rVV10 gives substitutional Sc on the vanadium site in WVS₄ (No. 164) (1 in 6) a density of states within about 0.4 eV of the Fermi level of 0.254 states/eV per atom, a spin polarisation near the Fermi level of -1.11 %, a net spin moment of the cell of 3.755 μB and a largest spin moment on one atom of 0.796 μB. HSE12s+SOC gives Sr4MgIn3 (R-3m) a density of states within about 0.4 eV of the Fermi level of 0.537 states/eV per atom. PBEsol predicts that hexagonal FeZr<sub>6</sub>As<sub>2</sub> (P-62m, hexagonal) has a formation energy of -0.76 eV/atom. PBEsol gives Gd substituting for Zr in rock-salt ZrC (Fm-3m) (1 in 16) a lattice constant a of 4.690 Å, a mean distance from the doped site to its 6 nearest neighbours of 2.405 Å and a change in volume per atom of 1.337 %. PBEsol predicts that monoclinic SnPd<sub>2</sub>Ca<sub>2</sub>Ge<sub>3</sub> (Cm, monoclinic) has a formation energy of -0.67 eV/atom. PBEsol predicts that mercury substituting for copper in a sheet of CuC<sub>4</sub>N<sub>2</sub>H<sub>4</sub>Cl<sub>2</sub> (substitution level 1/4) (remark: doubtful: the cells may be in different spin or electronic states, so their differences needn't come from the stated change) has a theoretical widest gap near the Fermi level of 0.531 eV and a theoretical gap between filled and empty levels of 0.531 eV. r2SCAN gives hafnium substituting for vanadium (site 2 of 4) in trigonal V<sub>8</sub>Nb<sub>3</sub>Zr (P3m1, trigonal) (substitution level 1/24) a density of states within about 0.4 eV of the Fermi level of 1.154 states/eV per atom. r2SCAN predicts that a (11-20) slab of rhombohedral La<sub>2</sub>SbSe (R-3m, rhombohedral) (8.9 Å thin film) has a density of states within about 0.2 eV of the Fermi level of 0.521 states/eV per atom.